Simulation summary

r²SCAN predicts that an In atom (bonded to 5 O; 2.50 Å from the defect) (the lower in shift of 2 such) at an O vacancy holding two H (charge +2; as one H on metal and a hydroxyl; the missing O was bonded to 2 In and 1 Zn; nearest metals In at 2.1 Å, Zn at 2.1 Å, In at 2.2 Å, Ga at 2.9 Å and Zn at 3.4 Å) in amorphous InGaZnO4 (cooled at 3 K/ps) (remark: not checked against measurements; a learned potential made the glass; without the cell's charged background, about 0.2 eV higher per unit of positive charge; with the core hole its sign may differ) has an initial-state In 1s core-level binding energy shift relative to the In average in the defect-free film of 0.52 eV and an initial-state In 1s core-level binding energy shift relative to the same atom in the defect-free structure of 0.60 eV.